CoPd2 (001) in I4/mmm, film 11.1 angstroms in thickness by DFT-r2SCAN -> surface energy 1.4 J/m^2
CrIr (101) in P4/mmm, film 8.6 angstroms in thickness by SevenNet-0 (machine-learned potential) -> surface energy 1.8 J/m^2
Mg3RuPd2Sn3 (10-10) in P-62m, film 13.1 angstroms in thickness by DFT-PBEsol -> surface energy 1.2 J/m^2
V2Pd5 (100) in C2/c, film 12.1 angstroms in thickness by DFT-HSE06 (remark: doubtful: it includes the strain energy of another functional's geometry) -> surface energy 1.4 J/m^2